With r2SCAN meta-GGA, we obtain for the (021) surface plane of YPdZn2 intermetallic (Cmcm) (outermost layer Y, subsurface Zn) a WF of 3.22 eV.
Calculations on the (11-20) surface plane of TmRhSn intermetallic (P-62m) (outermost layer 2 Sn, subsurface 3 Rh) with r2SCAN meta-GGA yield a WF of 4.19 eV.
Calculations on the (10-11) surface of SnVO2 (R-3m) (ending in O over V) with r2SCAN meta-GGA yield a WF of 4.73 eV.
With r2SCAN meta-GGA, we obtain for the (110) surface plane of LuCr4Al8 intermetallic (I4/mmm) (outermost layer 2 Al, subsurface 2 Al and LuCr2) a WF of 4.60 eV.